According to PBEsol, InGa2AsBi2 [I-4m2] has an elastic stiffness c33 of 64.99 GPa, an elastic stiffness c44 of 23.06 GPa, a VRH Poisson's ratio of 0.318, a longitudinal sound speed in the polycrystalline material of 3.219 km s⁻¹, an isotropic aggregate VS of 1.664 km s⁻¹ and a θD^el of 177.7 K.

At the optB88-vdW level, La4Sb2S3 [P-3m1] (remark: without LO-TO splitting) shows an ω_max(Γ) of 228 cm⁻¹.

According to AM05, SrNiAuZn2 [Cmcm] has a DOS within ~0.4 eV of EF of 0.513 states/eV per atom.

According to HSE06, CsGaSe2 [C2/c] has an electron effective mass of 0.28 m₀.

At the optB88-vdW level, ordered Hf0.5Zr0.5S1.5Te0.5 [P3m1] (+1.5% biaxial strain in the (0001) plane, other dimensions held) shows a DOS within ~0.2 eV of EF of 0.210 states/eV per atom, a strain energy of 4.638 meV/atom and an average of the two in-plane principal stresses (tension taken as positive) of 2.020 GPa.

At the HSE06 level, MnFeO3 [R3] shows a formation energy per atom of -1.76 eV/atom.

According to SevenNet-l3i5 (machine-learned potential), Cd5HgTe6 [P31m] has an isotropic aggregate VS of 1.394 km s⁻¹ and a θD^el of 140.8 K.

At the rVV10 level, ordered AlSI0.5Br0.5 [Cm] (remark: doubtful) shows a hole eff. mass (directional harmonic avg.) of 0.734 m₀.

According to optB88-vdW, LaNiZn [P4/nmm] has a formation energy per atom of -0.37 eV/atom.

At the GW (G0W0@r2SCAN) level, Ga2AlPSb2 [Imm2] shows a theoretical band gap Eg of 1.07 eV.

At the HSE06 level, Al3PBiSb [P3m1] (remark: without LO-TO splitting) shows an ω_max(Γ) of 439 cm⁻¹.

At the PBEsol level, Ti5Ir [Cmmm] shows an average volume per atom of 15.7 Å³ per atom.

According to PET-MAD-S 1.6 (machine-learned potential), In3Zn2Sn [P4/mmm] has a formation energy per atom of 0.11 eV/atom.

At the HSE06 level, CoRh2Pt [I-4m2] (on the lattice of RuRh2Pt) shows a theoretical band gap Eg of 0.00 eV.

According to PBEsol, ordered In1.5Ga0.5STe2 [P1] (remark: doubtful) has a static relative permittivity of 14.0.

At the PBEsol level, ScGa4AlN6 [P3m1] shows a static relative permittivity of 10.8.